Within DD-RSH-CAM, P substituting for Ga in zincblende GaSb is found to have a d_NN(P–Sb) at q = +2 of 2.61 angstrom, a magnitude of the P displacement from its lattice site for defect charge +2 of 0.02 angstrom, a d_NN(P–Sb) at q = +1 of 2.61 angstrom and a magnitude of the P displacement from its lattice site for defect charge +1 of 0.05 angstrom.